Computed values

BaGeO$_3$ [P2$_1$2$_1$2$_1$], start: r²SCAN, carriers: electrons by G0W0 from r²SCAN => minimum eigenvalue of the G0W0 electron effective mass tensor 0.34 m0, m$_e$* (G0W0, heaviest direction) 0.41 m0, assured m*$_{DOS}$,e (G₀W₀) 0.37 m0, N$_v$*K* (electrons, G_0W_0) 1, assured n-type complexity factor calculated with G0W0 1